Crystal  Space group  Case  Method  Remark  Result
LaInAl  P-6m2, #187  (11-20) facet, 11.9 Å film  HSE06  doubtful: it includes the strain energy of another functional's geometry  surface energy σ 1.04 J m-2
Hf2Zr5C7  R-3m  neutral Zr vacancy (site 3 of 3), 42-atom cell, from the pure elements  HSE06  doubtful: it includes the strain energy of another functional's geometry  formation energy 10.90 eV
LaSc3H4I8  Imm2, #44  -  HSE06+D3  -  ΔE_mix vs. P63/mmc LaHI2 and P63/mmc ScHI2 27.80 meV atom⁻¹
TiRu2Pt2Al3  P4mm, #99  (110) facet, 6.5 Å film  HSE06  -  theoretical bandgap energy 0.00 eV
D019 WIr3  -  -  TM  doubtful  density of states N(E) averaged over approximately E_F ± 0.2 eV 0.520 states/eV per atom
Cu2HgSnSSe3  Cm  Bi substituting for Se (site 1 of 2), 1 in 12  PBEsol  -  substitution energy E_sub 1.23 eV
FeB  Cmcm  (100) surface, 8.5 Å film  PET-OMat-S (machine-learned potential)  -  surface energy σ 3.15 J m-2
LaZnPO  P4/nmm, #129  (100) facet, 6.0 Å film  HSE06  -  ionization potential 4.07 eV
CdGa2SnO6  C2/c, #15  (001) facet, 5.5 Å film  LDA  -  theoretical bandgap energy 1.16 eV
Fr2Li2ZnHgSe4  C222, #21  -  PBEsol  -  average distance from Zn to its 4 nearest neighbors 2.491 Å
LaSbP2  Cm, #8  strontium substituting for lanthanum, 1 in 9  r²SCAN  -  a-axis length 11.44 Å; length of lattice vector b 3.970 Å; cell length c 4.383 Å; average distance from the dopant site to its 9 nearest neighbors 3.224 Å; per-atom volume change ΔV/V_0 0.512 %
Hf3Zr2C2N3  I4mm  (110) surface, 6.8 Å film  HSE06  -  density of states N(E) averaged over approximately E_F ± 0.2 eV 0.186 states/eV per atom
6R-TaS2  -  copper substituting for tantalum (site 1 of 2), 1 in 8  rev-vdW-DF2  -  density of states N(E) averaged over approximately E_F ± 0.4 eV 0.515 states/eV per atom
FeIrMnAl  F-43m, #216  -  HSE06  -  theoretical bandgap energy 0.00 eV
Hf3Zr2WSi6C12  P31m, #157  -  r²SCAN  -  density of states N(E) averaged over approximately E_F ± 0.4 eV 0.241 states/eV per atom; ΔE_mix vs. P3m1 HfZrSi2C4 and P3m1 HfWSi2C4 -4.458 meV atom⁻¹
KNaZnO2  C2/c, #15  (001) facet, 4.4 Å film  HSE06  -  ionization potential 4.53 eV